DFT results

Compound, Symmetry, System, Method, Remark, Result, expt.
Al4PAs2Sb, P3m1, "neutral As vacancy (VAs) (site 1 of 2), 32-site supercell", HSE06+D3(BJ), doubtful, net magnetic moment of the simulation cell (spin only) 0.500 μ_B; largest on-site spin moment 0.058 μ_B, -
alpha-PtO2, P6_3mc, "2D slab, 1 ML", PBE+D3(BJ), -, cleaving energy 0.45 J/m2, -
Bi2O2Se, I4/mmm, "(1 0 0)-oriented surface, 7.7 Å thick film", PBE, -, specific surface energy 0.47 J/m2, -
Ag3In, I4/mmm, "(1 0 0)-oriented surface, 6.3 Å thick film", PBE+D4, -, vacuum work function 4.13 eV, -
Ga3AlAs4, P1, "neutral As-on-Ga antisite (site 2 of 3), under +1% of biaxial strain in the (001) plane ({311} on the underlying cubic axes), 32-atom cell, from the pure elements", PBEsol, -, defect formation energy 1.94 eV, -
ordered Sn0.5Ge0.5Se, Pmc2_1, "2D slab, 1 ML", rev-vdW-DF2, doubtful, ionisation energy 4.89 eV, -
Mg5Zn2O7, C2/m, "(001) surface, 13.2 Å film", PBEsol, -, specific surface energy 1.48 J/m2, -
ordered Sn0.5Ge0.5, P6_3mc, "(10-10)-oriented surface, H-passivated thin film, t = 3.7 Å", LDA, -, ionisation energy 4.97 eV, -
Mo3WSe4Te4, P3m1, "Bi at the Te position (BiTe) (site 1 of 4), 1-in-12 replacement", PBE+D3(BJ), -, unit-cell parameter a 3.375 Å; cell length c 26.61 Å; avg. dopant–NN distance (3 neighbors) 2.876 Å; per-atom volume change ΔV/V0 -0.022 %, -
Zn4TeSe3, P-43m, "neutral Zn vacancy, 32-atom cell", r2SCAN, "doubtful: the moment doesn't fit the electron count, so bands are partly filled on this k-mesh", net magnetic moment of the simulation cell (spin only) 0.889 μ_B; largest on-site spin moment 0.268 μ_B, -
HfNbC2, P4/mmm, "(110) surface, 9.1 Å film", PBEsol, doubtful, vacuum work function 3.64 eV, -
TlI, -, "(110) film, about 15 Å thick", PBEsol, -, ionisation energy 5.39 eV, -
ordered InP0.5Sb0.5, P3m1, "(11-20)-oriented surface, 6.7 Å thick film", PBE, -, ionisation energy 5.01 eV, -
Mg3Se2Te, P-3m1, "neutral interstitial Cu atom (Cu(i)), pure-element reservoirs, 54-atom supercell", PET-OMAD-S+D3(BJ) (machine-learned potential), -, defect formation energy 0.66 eV, -
NiAl, P4/mmm, -, PBE, doubtful, mass per unit volume 5.875 g/cm3; nearest-neighbor distance averaged over all atoms 2.506 Å; mean Ni–neighbor distance (12 nearest neighbors) 2.632 Å; mean Al–neighbor distance (12 nearest neighbors) 2.632 Å, NiAl (Pm-3m): density 5.9 g/cm³ (298 K)
NbOI2, C2, "2D slab, 2 layers thick", r2SCAN+D3(BJ), -, calculated minimum direct band gap 1.153 eV, -
Hf2TiSe6, R-3, "sheet, 1 layer", PBE, -, ionisation energy 5.28 eV, -
TiHfSrBaO6, Pmm2, -, PBE, -, CBM effective mass 0.70 m_e, -
TiNb2HfC4, C2/m, -, PBEsol, -, unit-cell parameter a 10.46 Å; unit-cell edge length b 3.149 Å; cell length c 5.452 Å; mass per unit volume 8.642 g/cm3; nearest-neighbor distance averaged over all atoms 2.201 Å; conventional-cell β 99.98 deg, -
α-quartz SiO2, -, "(10-10)-oriented surface, 10.0 Å thick film", LAK, doubtful: it includes the strain energy of another functional's geometry, specific surface energy 2.25 J/m2, "surface energy 1.03 J/m² (quartz, single crystal, (10-10) face, fracture surface energy, may include dissipation, double cantilever beam cleavage)"
Sn5Li2, P4/mbm, "(1 0 0)-oriented surface, 15.3 Å thick film", PBE, -, vacuum work function 3.57 eV, -
Zn2HgCdS4, Cm, "neutral S vacancy (VS) (next to 3 Cd and 1 Zn), +1% biaxial (10-10) strain, 32-atom supercell, elemental reference states", PBE, doubtful: it includes the strain energy of another functional's geometry, defect formation energy 2.14 eV, -
ZnSiN2, P3m1, "(11-20)-oriented surface, 6.1 Å thick film", PBEsol, -, EA 4.10 eV, -
GeSb2Se4, R3m, "2D slab, 1 ML", HSE06, doubtful, ionisation energy 4.99 eV, -